With DD-r2SCAN, we obtain for a Sc–P defect pair (Sc_Ga–P_N) in gallium nitride (GaN) (total magnetization (μB): 1 for q = +1, 0 for q = 0) (remark: the pair isn't bound at some charges; such barriers missed their lab check, and real ones can be far lower) a classical activation energy for electron capture at charge +1, from the CC diagram of 2.49 eV.
Calculations on Ba on Zr's site in monoclinic ZrO2 (P21/c) (net spin 0 μB at charge 0 and 1 μB at charge -1) with HSE (remark: one charge is never the lowest (negative U); from an extrapolated curve; such barriers missed their lab check, and real ones can be far lower) yield a classical activation energy for electron capture at charge 0, from the CC diagram of 0.01 eV and a Marcus barrier for electron capture in charge state 0 of 0.01 eV.